compound  symmetry  functional  remark  mixing energy relative to MgHgSe2 and MgHgTe2 in the Cm structure [meV per atom]
Mg2Hg2TeSe3  Cm, #8  optB86b-vdW  doubtful: it includes the strain energy of another functional's geometry  9.046